Computed values

We ran DD-RSH-CAM on KCsI2O6 [No. 6] (+1.5% biaxial strain in the (001) plane) and found that its calculated smallest direct gap is 5.984 eV.

When CdTeMoO6 [No. 113] is calculated with rVV10, the calculated smallest direct gap is 3.137 eV. Experiment gives it a band gap of 3.59 eV (tetragonal).